Calculated properties

r²SCAN predicts that a neutral Al-site vacancy ($\mathrm{V_{Al}}$) (site 4 of 6) in CoAl$_{11}$ (P-3m1) (48-atom simulation cell, Co-rich chemical potentials) (remark: doubtful) has a ΔE$_f$ of 0.62 eV.

SevenNet-0 (machine-learned potential) predicts that Sc$_6$Ru$_5$Ge (Immm) has a Voigt–Reuss–Hill shear modulus of 37.24 GPa, a VRH Young's modulus of 102.6 GPa, a ν$_H$ of 0.378, a longitudinal acoustic velocity (polycrystalline average) of 5.199 km s⁻¹, a transverse elastic wave velocity in the polycrystal of 2.306 km s⁻¹ and a Debye temperature from elastic constants of 302.8 K.

GGA-PBEsol gives TiWCN (P3) a DOS within ~0.4 eV of E$_F$ of 0.346 states/eV per atom.

HSE12 predicts that Pt on the Cu site ($\mathrm{Pt_{Cu}}$) in AgCuAl$_6$ (Fm-3m) (1 out of 4) (remark: doubtful) has a DOS within ~0.4 eV of E$_F$ of 0.314 states/eV per atom.

r²SCAN gives a (11-20) slab of CoCu$_5$Al (R3m) (thickness t = 3.8 Å) a mean nearest-neighbor separation of 2.422 Å, a slab thickness between the outermost nuclei of 3.090 Å and a separation of the closest pair of atoms of 2.110 Å.

r²SCAN gives a neutral Mn-on-Sb antisite ($\mathrm{Mn_{Sb}}$) (4-fold site) in CaMnSb$_2$ (P4/nmm) (32-atom supercell, elemental reference states) (remark: not the ground state) a ΔE$_f$ of 2.47 eV.

r²SCAN gives Cd on the In site ($\mathrm{Cd_{In}}$) in ZnIn$_2$SnP$_4$ (I-42m) (1 out of 8) an a of 5.749 Å, a unit-cell parameter c of 11.66 Å, a mean dopant–neighbour distance over the 4 closest atoms of 2.550 Å and a relative change in volume per atom of -0.253 %.

HSE06 gives Al on the Cd site ($\mathrm{Al_{Cd}}$) in Cd$_2$GeAs$_4$ (Pnma) (1 out of 8) a calculated largest gap near E$_F$ of 0.699 eV and a calculated E$_{LUMO}$ − E$_{HOMO}$ of 0.000 eV.

N12 gives a (1 0 0) slab of Mn$_3$Ga$_2$Al$_2$ (C2/m) (thickness t = 8.1 Å) (remark: doubtful: it includes the strain energy of another functional's geometry) a surface energy per unit area of 1.96 J/m^2.

GAM predicts that a (0 0 1) slab of barium titanate (C2/m) (thickness t = 12.1 Å) has an EA of 2.44 eV. Experimentally, BaTiO3 (phase not stated) has an electron affinity of 3.82 eV (conduction band minimum relative to vacuum).

r²SCAN gives a (11-20) slab of RbNaHg$_2$Br$_6$ (R-3) (thickness t = 10.7 Å) a surface energy per unit area of 0.10 J/m^2.

r2SCAN+D3(BJ) predicts that As on the S site ($\mathrm{As_{S}}$) (site 4 of 7) in Hf$_3$ZrS$_7$Te (P3m1) (1 out of 28) has a DOS within ~0.4 eV of E$_F$ of 0.163 states/eV per atom.

r²SCAN gives a (10-10) slab of LiYbCu$_2$P$_2$ (P-3m1) (thickness t = 3.4 Å) a calculated band gap of 0.00 eV.

GGA-PBEsol gives Pb substituting for In in Ti6In2N (P4/mmm) (1 in 8) a DOS within ~0.4 eV of E$_F$ of 1.168 states/eV per atom.

r²SCAN gives Rh on the Ni site ($\mathrm{Rh_{Ni}}$) in Ni$_3$Sn (P6$_3$/mmc) (1 out of 18) an a of 5.278 Å, a unit-cell parameter c of 4.224 Å, a mean dopant–neighbour distance over the 12 closest atoms of 2.648 Å and a relative change in volume per atom of 1.396 %.

GGA-PBEsol predicts that Zr$_2$Ti$_2$Nb$_2$Ni$_9$ (P1) has a DOS within ~0.4 eV of E$_F$ of 0.888 states/eV per atom and a ΔH$_{mix}$ relative to Ti$_2$Nb$_4$Ni$_9$ (Cm) and Zr$_4$Ti$_2$Ni$_9$ (Cm) of 5.351 meV/atom.

GGA-PBEsol predicts that a (10-10) slab of Pb$_3$Se$_2$Te (P-3m1) (thickness t = 11.4 Å) has a surface energy per unit area of 0.44 J/m^2.

r²SCAN predicts that TiW$_2$AlC$_2$ (P6$_3$/mmc) has an a of 2.982 Å and a unit-cell parameter c of 18.86 Å.

PET-OMAD-S (machine-learned potential) gives a (1 1 0) slab of TaW$_2$Mo (Fm-3m) (thickness t = 6.7 Å) a surface energy per unit area of 3.25 J/m^2.

mBEEF gives a (11-20) slab of potassium hydrosulfide (R3m) (thickness t = 9.8 Å) an EA of 1.56 eV.

HSE06 predicts that a neutral C interstitial in Ti3RhZn2 (P4mm) (24-atom cell) has a DOS within ~0.4 eV of E$_F$ of 0.470 states/eV per atom.

r²SCAN gives Sb substituting for Bi in Ca4Bi2O (I4/mmm) (1 in 10) an a of 4.728 Å, a unit-cell parameter c of 16.52 Å, a mean dopant–neighbour distance over the 9 closest atoms of 3.293 Å and a relative change in volume per atom of -0.255 %.

r2SCAN+rVV10 gives F on the B site ($\mathrm{F_{B}}$) in dicobalt boride (I4/mcm) (1 out of 8) a DOS within ~0.4 eV of E$_F$ of 0.760 states/eV per atom, a spin polarization P close to the Fermi level of -59.12 %, a net magnetic moment of the simulation cell (spin only) of 22.62 μB and a largest on-site spin moment of 1.729 μB.

LDA gives CsHSe (R3m) (remark: doubtful: it relaxed to a cell whose proportions differ from the given one's by over 8%) an enthalpy of formation of -0.88 eV per atom. Experiment gives CsHSe (Pm-3m) a formation enthalpy of -36.7 kcal/mol (298 K).

r²SCAN predicts that BaSr3O3 (R3m) has an enthalpy of formation of -2.35 eV per atom.

HSE06 predicts that a (1 0 1) slab of FeIr$_3$Ga$_2$ (P4/mmm) (thickness t = 5.7 Å) has a DOS within ~0.2 eV of E$_F$ of 0.267 states/eV per atom, a spin polarization P close to the Fermi level of -1.89 % and a largest on-site spin moment of 3.646 μB.

GGA-PBEsol predicts that a (11-20) slab of Zr$_3$NbAl$_2$C$_2$ (P3m1) (thickness t = 4.8 Å) has a surface energy per unit area of 2.32 J/m^2.

HSE06 predicts that Ge on the O site ($\mathrm{Ge_{O}}$) (site 3 of 3) in beta-yttrium disilicate (C2/m) (7.14% Ge substitution) has an a of 6.904 Å, a b-axis lattice constant of 9.162 Å, a unit-cell parameter c of 4.860 Å, a mean dopant–nearest-neighbour distance of 2.101 Å and a relative change in volume per atom of 4.277 %.

GGA-PBEsol gives Cs$_2$CeBr$_6$ (P-3m1) a volume of 36.5 Å³ per atom.

GGA-PBEsol predicts that Sr on the La site ($\mathrm{Sr_{La}}$) (site 1 of 2) in lanthanum aluminum germanide (P6$_3$/mmc) (1 out of 12) has a DOS within ~0.4 eV of E$_F$ of 0.361 states/eV per atom.

HSE06 predicts that Mn substituting for Fe in FeAl3Si2 (Pbcn) (1 in 4) has a substitutional energy of 0.77 eV.

HSE06 predicts that Sr2Cu (I4/mcm) has a DOS within ~0.2 eV of E$_F$ of 0.684 states/eV per atom.